Simulation summary

| formula | space group | functional | result |
|---|---|---|---|
| CsPdSi | C2/m | r²SCAN | mass density 3.74 g cm⁻³; energy relative to competing phases -6 meV per atom; E_coh 3.55 eV/atom; DOS(E_F) 0.35 per eV per atom |
| Si: silicon with 1 B and 1 P added, and 4 Si removed, structure 8fe38b | - | r²SCAN | E − E_start -0.77 eV |
| Zr2CCl2 | R-3m | vdW-DF3-opt2 | mass density 4.87 g cm⁻³; energy relative to competing phases -131 meV per atom; DOS(E_F) 0.31 per eV per atom |
| InNiGd | P-62m | r²SCAN | mass density 8.98 g cm⁻³; energy relative to competing phases -4 meV per atom; E_coh 4.20 eV/atom; DOS(E_F) 0.61 per eV per atom |